Compound, Space group, System, Functional, Remark, Result
monoclinic HfO2, "P21/c, monoclinic", "Sc–vacancy defect pair (Sc_Hf–Va_O), O site with 3 Hf ligands, mean bond length 2.08 Å, net spin moment 0 μB when the charge is +1 and 1 μB when it is 0, metastable geometry at charge 0", r2SCAN meta-GGA, such energies were too low in their lab check, "photon energy of vertical emission on electron capture at charge +1, if radiative 0.16 eV; vertical absorption energy for exciting an electron from the defect at charge 0 to the conduction band 2.53 eV"
amorphous In-Ga-Zn oxide (In:Ga:Zn = 2:3:1), -, "O atom (neighbours In at 2.07 Å (which has 5 O), In at 2.13 Å (6 O), In at 2.15 Å (6 O), In at 2.54 Å (4 O); 3.6 Å from the defect) at an O vacancy holding one H (charge -1; as H on metal; the missing O was bonded to 1 In and 2 Ga; nearest metals Ga at 1.7 Å, In at 1.8 Å, Ga at 2.1 Å, Ga at 3.0 Å and Ga at 3.5 Å)", LAK ΔSCF on r2SCAN geometries, "not checked against measurements; a learned potential made the glass; the structure isn't a minimum in HSE06; metals trap two of the electrons, and in HSE06 such forms are almost never as stable as charge +1; includes a lasting rearrangement of the glass; without the cell's charged background, about 0.2 eV higher per unit of positive charge", "E_B(O 1s) − ⟨E_B(O 1s, defect-free film)⟩ -0.64 eV"
NiSi2, Fm-3m, "Sn on Si's site, rich limits set by the pure elements or spontaneous vacancies, ignoring other compounds", RPBE on r2SCAN geometries, not checked against measurements, "Sn impurity formation energy in the Ni-rich limit, referenced to bulk Sn 0.71 eV; Sn impurity formation energy in the Si-rich limit, referenced to bulk Sn 1.18 eV"
step SiH4* + Cl* → SiH3* + HCl* on Si-terminated TaSi2(10-12) at a pre-existing Cl coverage of 9.2 per nm², -, 1.53 nm² surface supercell, harmonic transition-state theory on rev-vdW-DF2, "this method missed its lab check on clean surfaces' barriers; the surface itself rearranges; the layer rearranges into a higher form than its reference, and a lower one may exist; the layer has a lower arrangement that the search missed; the barrier may be too high, as the path starts above the reactants' lowest state; may include a further rebuilding of the surface; the layer is metastable; only an estimate, as no saddle converged", "log10(k_rev/s⁻¹) at 300 °C, per site at unit coverages -12.7"